Simulation summary

- PVO₄ (No. 141): rSCAN (remark: doubtful: it includes the strain energy of another functional's geometry) formation energy per atom -2.46 eV/atom
- HfTaCu (No. 107): r²SCAN formation energy per atom 0.04 eV/atom
- In₄AlP₄As (No. 44), (010) in-plane biaxial strain of +3%: r²SCAN E(ε) − E(0) 19.12 meV atom⁻¹, mean biaxial stress (tension positive) 3.947 GPa
- TiZrSnS₆ (No. 8), (001) in-plane biaxial strain of -0.8%: r²SCAN+D3(BJ) maximum distance from Sn to its first-shell neighbors 2.651 Å, strain along the (001) plane normal 0.517 %
- LaYCu₂ (No. 38): SevenNet-0 (machine-learned potential) (remark: without LO-TO splitting) maximum zone-center phonon frequency (no LO-TO splitting) 122 cm-1
- Cs₂PbZn₂S₄ (No. 12): M11 calculated lowest direct band-gap energy E_dir 7.128 eV
- CdHg₂Zn₂S₅ (No. 119): HSE calculated VBM–CBM gap 1.57 eV
- Na₂H₂ClF₃ (No. 6): GGA-PBEsol relative permittivity ε_r (electronic contribution, averaged over directions) 1.965, zero-frequency electronic refractive index (directional average) 1.402
- KSrSb (P4/nmm): GGA-PBEsol calculated VBM–CBM gap 1.20 eV
- BaPtO₃ (barium platinate) (No. 63): HSE formation energy per atom -1.44 eV/atom
- Sr₂FeTaO₆ (No. 225): SCAN (remark: not the ground state) magnetization M 0.50 μB per atom
- HfIn₂N₂ (No. 6): r²SCAN+D3(BJ) (remark: doubtful: the cell and its end members may not have kept one structure) energy of mixing ΔE_mix (reference states: In₃N₂ and Hf₃N₂, both in space group R-3m) -76.85 meV atom⁻¹
- Ba4BiP3O10 (P1): GGA-PBEsol (remark: doubtful) harmonic average of the effective mass of holes over crystal directions 4.464 m_0
- HfZrCO (No. 123): DFT-LDA bulk modulus 260 GPa
- InAlSSe (No. 6): rev-vdW-DF2 harmonic average of the effective mass of holes over crystal directions 0.321 m_0
- HfNbC (Fmmm): r²SCAN-L cell volume per atom 13.8 Å³ per atom
- Pb₂CdSnS₄ (No. 166), in the Pb₂CdSnSe₄ lattice: r²SCAN (remark: without LO-TO splitting) maximum zone-center phonon frequency (no LO-TO splitting) 215 cm-1
- HfZrGe2O8 (I-4m2), +3% biaxial strain in the (100) plane: r²SCAN minimum optical phonon frequency ω_min at the Γ point (imaginary modes negative) 127.7 cm-1, relative permittivity ε_r (electronic contribution, averaged over directions) 4.152, zero-frequency electronic refractive index (directional average) 2.038
- Ta₃PtB₄ (No. 47): GGA-PBEsol formation energy per atom -0.74 eV/atom
- BaZnGa2Ge (I-4m2): GGA-PBEsol cell volume per atom 21.5 Å³ per atom
- K₄ZnSb₂ (No. 166): PET-OMAD-S (machine-learned potential) (remark: without LO-TO splitting) maximum zone-center phonon frequency (no LO-TO splitting) 282 cm-1
- Ti₂ZnGe₃ (No. 38), (100) in-plane biaxial strain of +1%: r²SCAN+SOC cell volume per atom 15.9 Å³ per atom
- W₂Ru₂CN (No. 6): HSE calculated VBM–CBM gap 0.00 eV
- HfTiIr₂Zn₂Ga₂ (No. 115): GGA-PBEsol cell volume per atom 14.8 Å³ per atom